Computed values

HSE06 predicts that a nanosheet of SnSe2 has an electron affinity of 5.02 eV. PBEsol gives CsCl-type OsSi a lattice constant a of 2.938 Å, a density of 14.29 g/cm³, a mean distance to the nearest neighbour of 2.545 Å, a shortest distance from Si to its first shell of neighbours of 2.545 Å and a longest distance from Si to its first shell of neighbours of 2.545 Å. Experimentally, OsSi (Pm-3m) has a = 2.96 Å (B2) and a density of 13.98 g/cm³ (CsCl type). LDA gives MoCo3Si8 (Cmmm, no. 65) a density of states within about 0.4 eV of the Fermi level of 0.454 states/eV per atom. PBE gives alpha-Li3N a calculated band gap of 1.06 eV. In experiments on it, the band gap is 2.2 eV (300 K).